MGGAC gives KGeF3 (P21/m) (remark: doubtful) a hole mass (harmonic mean over directions) of 3.250 m_e.

MACE-MPA-0 (machine-learned potential) gives ZrTa2Ge2Si4 (C222) a formation energy of -0.41 eV/atom.